Compound & Symmetry & Method & Remark & Result \\
\hline
Sc$_2$Si$_3$ & Fdd2 & DFT (r2SCAN) & - & V/N 16.5 Å³ per atom \\
Nd3FeO6 & Cmc21 & DFT (r2SCAN) & - & V/N 15.0 Å³ per atom \\
Hf$_3$O$_8$Sn & P1 & hybrid DFT (HSE06) & - & formation energy per atom -3.11 eV atom⁻¹ \\
ScCr(BO3)2 & R-3 & r2SCAN+U & without scattering by spins & a-axis lattice thermal conductivity κ$_{lat}$ at room temperature (r2SCAN+U, phonon BTE) 26.55 W/(m K); lattice contribution to the thermal conductivity along b at room temperature (Peierls–Boltzmann equation, r2SCAN with a Hubbard U correction) 26.55 W/(m K); lattice thermal conductivity along the c axis at room temperature (BTE, r2SCAN+U) 21.05 W/(m K); lattice thermal conductivity along the most conductive direction at room temperature (BTE, r2SCAN+U) 26.55 W/(m K); average κ$_L$ at room temperature without isotope scattering (r2SCAN+U, phonon BTE) 24.98 W/(m K) \\